First-principles data

When the reaction S (adatom) + Ge (top layer) → S (top layer) + Ge (adatom) (incorporation of an adatom) on clean Ge(001) 2×1 (2.56 nm² supercell) is calculated with r2SCAN+rVV10, the ⟨r⟩ of the S–host bonds with S in the adatom position is 2.27 Å and the average bond length between S in the topmost layer and the host atoms is 2.44 Å.

We ran r2SCAN+rVV10 on a neutral S atom on N's site in H-covered GaN(0001)-2×2 with N adatoms (1.05 nm² cell) (remark: includes a rearrangement of the surface; the polar slab has an unscreened field) and found that its mean length of the S atom's bonds to the host (in an adatom's place) is 2.49 Å and its average S–host bond length for S in the second atomic layer is 2.37 Å.

When a neutral S atom on Si's site in hydrogen-passivated silicon (001) surface with 2×1 periodicity (2.36 nm² supercell) is calculated with r2SCAN+rVV10 (remark: the dopant has lost some of that site's bonds), the average S–host bond length for S in the second atomic layer is 2.31 Å.